Simulation summary

Calculations on a surface O atom (bonded to H and Zn, and to Sn of the adsorbate; accepting an H bond from O, donating an H bond to O; 0.7 Å above the adsorbate-free surface's top heavy atom) beside the adsorbed product of the step O-Sn(iPr)(NMe2)2* + H2O → O-Sn(iPr)(NMe2)(OH)* + HNMe2 (earlier: Sn(iPr)(NMe2)3 binds at O-H and loses NMe2 as HNMe2) on (0001) face of wurtzite-structure ZnO after hydroxylation, carrying 5.6 OH bridges per nm² (coverage 0.92 per nm²) with r²SCAN ΔSCF on r²SCAN+rVV10 geometries (remark: its lab check passed, but had no case like this; the slab has an unscreened polarization field; the product may have lower forms) yield an O 1s XPS shift due to final-state effects, measured from the substrate's own peak of 0.92 eV.